Computed values

SnCo2MnSc2 (P-3m1) by AM05 (remark: doubtful: it includes the strain energy of another functional's geometry) → ΔHf -0.23 eV per atom
BiIn2SbO8 (Immm) by TPSS (remark: doubtful: it includes the strain energy of another functional's geometry) → ΔHf -1.35 eV per atom
OsGe (P213) by PET-MAD-S 1.6 (machine-learned potential) → ΔHf 0.11 eV per atom
NiZnSi (P42/mmc) by HSE06 → ΔHf -0.15 eV per atom
HgPb2SSe2 (P3m1) by HSE06 → ΔHf -0.36 eV per atom
As4Se3 (R-3m) by BEEF-vdW → ΔHf -0.05 eV per atom
VCsSe2 (C2/c) by r²SCAN → ΔHf -1.20 eV per atom
MgBaAs2 (P-6m2) by OFR2 → ΔHf -0.80 eV per atom
MgHfF6 (Fm-3m) by LDA → ΔHf -3.91 eV per atom
CuAgBr6 (P312) by r²SCAN → ΔHf -0.24 eV per atom
AgCu2W (P4/mmm) by PET-MAD-S 1.6 (machine-learned potential) → ΔHf 0.28 eV per atom
Sn2C (Fm-3m) by HSE06 → ΔHf 1.57 eV per atom
SnGe2C2 (Imm2) by HSE06 → ΔHf 1.19 eV per atom
Al3RhSc3Si2 (P-62m) by PBEsol → ΔHf -0.88 eV per atom
ordered Sn0.3Si0.7 (R3m) by LDA (remark: doubtful: it includes the strain energy of another functional's geometry) → ΔHf 0.12 eV per atom
InGa3S4 (Pm) by PBEsol → ΔHf -0.57 eV per atom
Al3GaAsP2Sb (Amm2) by r²SCAN → ΔHf -0.49 eV per atom
AlW (I41/amd) by MS1 → ΔHf -0.05 eV per atom
SnSeS4 (P2/m) by BEEF-vdW → ΔHf -0.07 eV per atom
Mo4GeC2Sb (P-6m2) by HSE06 (remark: doubtful: it includes the strain energy of another functional's geometry) → ΔHf 0.00 eV per atom
TiP-type HfP (P63/mmc) by PET-MAD-S 1.6 (machine-learned potential) → ΔHf -1.43 eV per atom
AuCaSrP (F-43m) by MACE-MPA-0 (machine-learned potential) → ΔHf -0.89 eV per atom
GaSrN (P4/nmm) by WC (remark: doubtful: it includes the strain energy of another functional's geometry) → ΔHf -0.69 eV per atom
Ru3Ta2Ti (P4/mmm) by RPA@r2SCAN → ΔHf -0.47 eV per atom
AuNbTiHf (P4mm) by mBEEF → ΔHf -0.34 eV per atom
Cs2Ag2HfSe2S2 (C2) by PBEsol → ΔHf -1.04 eV per atom
Cu4CoNb (F-43m) by MS-B86bl → ΔHf 0.10 eV per atom
Cu2TaMg (Pmmm) by vdW-DF-C09 → ΔHf 0.06 eV per atom
ordered Sn0.5Ge1.5C (Cm) by SCAN (remark: doubtful: it includes the strain energy of another functional's geometry) → ΔHf 0.61 eV per atom
CsPbBr2Cl (Cmc21) by HSE06 → ΔHf -1.50 eV per atom
Zr2Ge (P4/nmm) by r²SCAN → ΔHf -0.74 eV per atom
Ba2H2BrI (P4mm) by PET-MAD-S 1.6+D3(BJ) (machine-learned potential) → ΔHf -1.70 eV per atom